According to r2SCAN+rVV10, a C atom (in C3H9O3Si; bonded to 3 H and O; one of 3 alike) of the adsorbed product of the step O-H* + SiPh(OMe)3 → O-Si(OMe)3* + C6H6 on a-SiO2 (4.1 OH/nm²) (adsorbed at an areal density of 0.69/nm²) (remark: one small patch, and a learned potential made the glass; the surface is metastable, as it has a lower form; the product may have lower forms) has a r(C-H) of 1.09 angstrom, a r(C-O) of 1.43 angstrom and a Δz above the uppermost heavy atom of the adsorbate-free surface of 1.3 angstrom.